Simulation summary

A Ga atom (bonded to 4 O; 3.94 Å from the defect) at an O vacancy (charge +2; the missing O was bonded to 2 In and 1 Zn; nearest metals In at 2.2 Å, In at 2.3 Å, Zn at 2.5 Å, Zn at 2.9 Å and Ga at 3.5 Å) in amorphous In-Ga-Zn oxide (In:Ga:Zn = 2:1:2) was studied in HSE06 on r2SCAN geometries (remark: such values missed their lab check; a learned potential made the glass), where its quadrupole coupling C_Q of ⁷¹Ga equals -18.6 MHz. Within r2SCAN+rVV10//rev-vdW-DF2, the reaction Rh(acac)(cod)* → Rh(cyclo[CH2CH2CHCHCH2CHCHCH])(acac)* + H* on Rh(211) precovered with 7.3 CO per nm² (1.78 nm² cell, acac: acetylacetonate, cod: 1,5-cyclooctadiene) (remark: the same calculation in rev-vdW-DF2 missed its lab check on clean surfaces' barriers; the slab's lower magnetic state isn't used) is found to have an activation barrier from the adsorbed reactant of 1.28 eV. Beryllium incorporated on the boron sublattice neighboring arsenic on the boron site in c-BAs (charge +1, atom: As with 4 As at 2.34 to 2.36 Å, part of the defect) was studied in HSE06 ΔSCF on r2SCAN geometries (remark: such values missed their lab check; one k-point can split like atoms by about 0.3 eV), where its core-level As 3d binding-energy shift (relative to the perfect crystal) equals 1.37 eV. The reaction HfCl4* → Hf vacancy + HfCl4(g) at a top Hf atom (originally bonded to 6 F; already out on the surface, 6.3 Å from its lattice site) on fluorinated (-111) surface of monoclinic HfO2 with 18.3 F atoms per nm² (in a rebuilt form of the surface, 1.31 nm² cell) was studied in HSE06-D3(BJ)//r2SCAN+rVV10 (remark: not checked against measurements; a state may be metastable; includes a rearrangement of the surface; the surface has many rebuilt forms, and lower ones may exist; the surface is metastable, as it has a lower form), where its desorption energy of the etch product equals 2.17 eV. Carbon incorporated on the oxygen sublattice in sapphire (Al2O3) (charge -2) was studied in HSE06 (partly with r2SCAN force constants) + T-matrix (remark: not checked against measurements; the defect's scattering is probably a little low; a charged defect's resonance can depend on the cell's size; the change in the bonds probably reaches beyond the atoms calculated), where its lowest resonant phonon-scattering frequency (sharp or broad, from the scattering phase shifts) equals 6.2 THz. Ar migration by the interstitial mechanism in TaC in Fm-3m (at rest Ar takes a site of C and pushes that atom out) was studied in RPBE on rescaled r2SCAN geometries (remark: not checked against measurements; the small cell strains the interstitial, raising its energy; the small cell strains the saddle, raising its energy; a lower path may have been missed), where its migration barrier for diffusion in three dimensions (without zero-point energy) equals 3.33 eV and its migration barrier for diffusion in three dimensions (with zero-point energy from r2SCAN) equals 3.33 eV. Si3Ge (space group P-4m2) in which Te replaces 3.12% of the Ge atoms (3.8×10²⁰ cm⁻³) (ordered alloy, periodic array of neutral dopants, at the undoped r2SCAN lattice, no spin-orbit coupling) was studied in DFT-r2SCAN (remark: not checked against measurements), where its energy of the conduction valley at 0.33 of the way from Γ to Z relative to the band edge (undoped host) equals 0.189 eV and its change on doping in the energy of the conduction valley at 0.33 of the way from Γ to Z relative to the band edge equals 0.142 eV. Within RPBE on r2SCAN geometries, Sn in solid solution in RhSi in Pnma (rich limits set by the pure elements or spontaneous vacancies, ignoring other compounds) (remark: the same calculation in r2SCAN missed its lab check) is found to have an equilibrium activation energy of diffusion by Si vacancies, from its most stable site (Rh-rich) of 2.20 eV and an equilibrium activation energy of diffusion by Si vacancies, from its most stable site (Si-rich) of 3.78 eV. Within DFT-r2SCAN, Si on Sb's site next to a vacancy of Sb in zinc-blende GaSb in F-43m (charge 0) is found to have a Bader charge of Ga (one atom 6.4 Å from the defect's centre) of 0.30 e, a Bader charge of Sb (one atom 6.4 Å from the defect's centre) of -0.31 e and a Bader charge of Sb (one atom 6.5 Å from the defect's centre) of -0.32 e. Within DFT-r2SCAN, an O atom (bonded to 3 In and 1 Zn; 2.93 Å from the defect) at an O vacancy holding two H (charge 0; as one H on metal and a hydroxyl; the missing O was bonded to 2 In and 1 Ga; nearest metals Ga at 1.9 Å, In at 2.3 Å, In at 2.5 Å, Zn at 3.2 Å and Zn at 3.8 Å) in non-crystalline In–Ga–Zn oxide with [In]:[Ga]:[Zn] = 5:1:6 (remark: such values missed their lab check; a learned potential made the glass; it may ionize in a larger cell) is found to have a quadrupole coupling C_Q of ¹⁷O of 3.78 MHz and a field-gradient asymmetry η of 0.57. A nitrogen-site vacancy neighboring boron incorporated on the aluminum sublattice in wurtzite AlN in P6_3mc (charge 0, spin 1/2, about Cs symmetry, nucleus: Al with 4 N at 1.88 to 1.91 Å, 2.87 Å from the atom with the most spin, mean of 2 alike, the lower in isotropic coupling's size of 2 such) was studied in DFT-HSE06 (remark: the isotropic part lacks core polarization), where its principal ²⁷Al hyperfine value (smallest in size) equals 11.1 MHz, its principal ²⁷Al hyperfine value (middle in size) equals 11.9 MHz and its principal ²⁷Al hyperfine value (largest in size) equals 16.5 MHz. A Zr atom (in Cl3Zr; bonded to 3 Cl, and to 2 O of the surface) of the adsorbed product of the step ZrCl4 → ZrCl3* + Cl* on clean m-HfO2(-111) (coverage 0.76 per nm²) was studied in HSE06 ΔSCF on r2SCAN+rVV10 geometries (remark: not checked against measurements; the product may have lower forms; less sure for a transition metal in a compound), where its core-level Zr 3d5/2 binding-energy shift (relative to Zr bonded to 4 Cl in gaseous ZrCl4) equals -1.70 eV. An O atom (bonded to 2 Ga and 1 Zn; 3.17 Å from the defect) at an O vacancy (charge 0; the missing O was bonded to 3 Ga; nearest metals Ga at 1.3 Å, Ga at 1.8 Å, Ga at 2.9 Å, Zn at 3.4 Å and Ga at 3.5 Å) in a-GaZnO (Ga:Zn = 2:1) was studied in LAK on r2SCAN geometries (remark: such values missed their lab check; a learned potential made the glass; includes a lasting rearrangement of the glass), where its quadrupole coupling C_Q of ¹⁷O equals -3.60 MHz. An O atom (bonded to 3 In and 1 Zn; 2.34 Å from the defect) at an O vacancy (charge 0; the missing O was bonded to 3 In and 1 Zn; nearest metals Zn at 1.8 Å, In at 1.8 Å, In at 2.5 Å, In at 2.7 Å and Zn at 3.8 Å) in a-InZnO (In:Zn = 2:1) was studied in DFT-r2SCAN (remark: not checked against measurements; a learned potential made the glass; with the core hole its sign may differ), where its initial-state O 1s binding-energy shift (relative to its element's mean in the defect-free film) equals 0.41 eV and its initial-state O 1s binding-energy shift (relative to the same atom without the defect) equals 0.07 eV. Within binary-encounter-Bethe (BEB) theory on G0W0 levels//ωB97X-D3(BJ), gaseous AlOBr (name: bromooxoaluminium) (remark: not checked against measurements) is found to have an electron-impact ionization rate coefficient (Maxwellian electrons, kT = 2 eV) of 2.4e-16 m³/s, an electron-impact ionization rate coefficient (Maxwellian electrons, kT = 3 eV) of 2e-15 m³/s, an electron-impact ionization rate coefficient (Maxwellian electrons, kT = 5 eV) of 1.3e-14 m³/s and an electron-impact ionization rate coefficient (Maxwellian electrons, kT = 10 eV) of 6.6e-14 m³/s. La2O3 in P-3m1 (A-type structure, in tension along [2-1-10], other stresses relaxed) was studied in DFT-r2SCAN, where its transverse strain (perpendicular to the load and to [01-10], at 1% tensile strain) equals -0.2 %, its transverse strain (perpendicular to the load and to [01-10], at 2.5% tensile strain) equals -0.5 % and its transverse strain (perpendicular to the load and to [01-10], at 5% tensile strain) equals -0.9 %.